Calculated properties

Compound, Space group, Method, Remark, Mixing enthalpy with respect to P2/m Ni4Au3In3 and P2/m Ni4Co3In3 [meV/atom]
Ni4Co2AuIn3, Pm, DFT-HSE06, doubtful, -23.30